{"formula": "Ge5 S1 Se2 Te2", "sg": "R3m, #160", "case": "+2% biaxial strain in the (0001) plane", "xc": "HSE06", "theoretical band gap [eV]": 0.7}
{"formula": "Co1 P1 Rh1", "sg": "F-43m, #216", "xc": "PBEsol+DMFT", "theoretical band gap [eV]": 0.0}
{"formula": "MgCdZnTe3", "sg": "R3m", "xc": "SevenNet-l3i5+D3(BJ) (machine-learned potential)", "bulk modulus [GPa]": 42}
{"formula": "L10 NiFe", "sg": "P4/mmm, #123", "case": "+1.2% shear strain between [001] and [100]", "xc": "r2SCAN", "density of states within about 0.2 eV of the Fermi level [states/eV per atom]": 0.628, "mean Fermi velocity [10⁵ m/s]": 4.886, "spin polarisation near the Fermi level [%]": -53.00, "largest spin moment on one atom [μB]": 2.964, "energy relative to the unstrained cell [meV/atom]": 0.574, "shear stress [GPa]": 1.408, "expt.": "unstrained Fe0.5Ni0.5 (alloy, Fm-3m): ordered moment = 2.54 μB (single crystal, for Fe, 300 K, disordered, neutron scattering)"}
{"formula": "Co3 Ge2 Sn1", "sg": "P6/mmm, #191", "xc": "MACE-MPA-0 (machine-learned potential)", "remark": "without LO-TO splitting", "highest zone-center phonon [cm-1]": 278}
{"formula": "Ru1 Ta3", "sg": "Pm-3n, #223", "xc": "r2SCAN+SOC", "formation energy [eV/atom]": -0.3}
{"formula": "NiIn2", "sg": "Fm-3m", "case": "on the lattice of AuIn2", "xc": "PBEsol", "density of states within about 0.2 eV of the Fermi level [states/eV per atom]": 0.560, "mean Fermi velocity [10⁵ m/s]": 8.009, "largest spin moment on one atom [μB]": 0.000, "Drude plasma energy (mean over directions) [eV]": 6.466, "resistivity times mean free path, ρλ (mean over directions) [10⁻¹⁶ Ω m²]": 9.866}
{"formula": "Mg3 S5 Zn2", "sg": "R-3m, #166", "xc": "HSE06", "formation energy [eV/atom]": -1.2}